First-principles data

1. TiNb (110) surface (P4/nmm), t_film = 4.6 Å: DFT-PBEsol electron work function 4.46 eV
2. niobium gallium carbide (11-20) surface (R-3m), t_film = 7.8 Å: DFT-PBEsol electron work function 3.59 eV